{"compound": "Si(111), with one H on each top Si atom, then modified (added H: 3.5 per nm²)", "system": "recoil ejection of SiH2 from the surface, kick along the outward normal to the group SiH2 as a whole, which has 2 Si-Si bonds to the surface and whose Si lies 0.94 Å below the highest atom, 1.15 nm² cell at 0 K", "method": "r²SCAN", "remark": "this method missed its lab check on differences between elements' cohesive energies", "E_removal (neutral SiH2 to infinite separation, unrelaxed) [eV]": 4.97}
{"compound": "β-Si3N4(0001) with 6.0 F and 6.0 NH per nm²", "system": "recoil ejection of H from the surface, kick along the outward normal to the H atom, which has 1 H-N bond to the surface and lies 0.45 Å below the highest atom, 1.50 nm² cell at 0 K", "method": "RPBE on r²SCAN geometries", "remark": "not checked against measurements", "ΔE for removal of neutral H to infinity (all atoms frozen) [eV]": 4.76}